Computed values

Pb₃PtLa (I4mm, tetragonal); N12; density of states within about 0.2 eV of the Fermi level 0.460 states/eV per atom
NiWO4 (P2/c), -0.75% biaxial strain in the (010) plane; MACE-MPA-0 (machine-learned potential) (remark: not the ground state); energy relative to the unstrained cell 1.039 meV/atom; mean in-plane stress, positive in tension -1.988 GPa